Calculated properties

Q: What does r²SCAN on HSE06 geometries give for a Ti–Sn defect pair (Ti_Hf–Sn_Hf) in monoclinic hafnium(IV) oxide (charge -1, spin 1/2, about C1 symmetry, nucleus: O with 3 Hf at 2.12 to 2.21 Å and 1 Ti at 2.19 Å, 2.19 Å from the atom with the most spin) (remark: in a test radical the isotropic part was over 25% off the all-electron value)?
A: The a_iso(¹⁷O) is 0.59 MHz and the axial component of the ¹⁷O hyperfine tensor, (A∥ − A_iso)/2 is -1.96 MHz.

Q: What does ωB97M-V/C-PCM//B3LYP-D4 give for S(O)₂(OH)(OOH) + GeH₂(OH)(GeH₃) → H₂SO₄ + GeH₂(OH)(OGeH₃) (in water) (undissociated molecules at 1 mol/L in pure water, no explicit solvent) (remark: checked against only a few measurements)?
A: The ΔG of reaction (25 °C) is -388.8 kJ/mol.

Task: estimate the binary-encounter-Bethe (BEB) theory on G0W0 levels//ωB97X-D3(BJ) result for gaseous ZrCpCl3 (name: trichloro(cyclopentadienyl)zirconium) (remark: not checked against measurements).
Answer: total electron-impact ionization cross section at 10 eV 0.0158 Å², total electron-impact ionization cross section at 12 eV 0.737 Å², total electron-impact ionization cross section at 15 eV 4.12 Å², total electron-impact ionization cross section at 20 eV 10.2 Å², total electron-impact ionization cross section at 30 eV 18.4 Å² and total electron-impact ionization cross section at 50 eV 24.8 Å²

Q: What does r²SCAN+rVV10 give for one Ne atom in a-LaAlO₃ (at one cell's bottleneck, in a ring of 1 Al, 3 La and 4 O atoms, centred 1.43 Å from the nearest atom of the undisturbed glass, closest contact Ne to O 2.36 Å) (remark: not checked against measurements; a learned potential made the glass; bonds of the glass change; the top is approximate, as no saddle converged)?
A: The permeation activation energy EP (maximum along the most favorable pathway through the glass, measured from the free gas) is 2.11 eV, the overall diffusion barrier along the optimal minimum-energy path (MEP) through the glass, referenced to the lowest-energy site is 1.95 eV and the ZPVE contribution to the permeation energy barrier is 0.04 eV.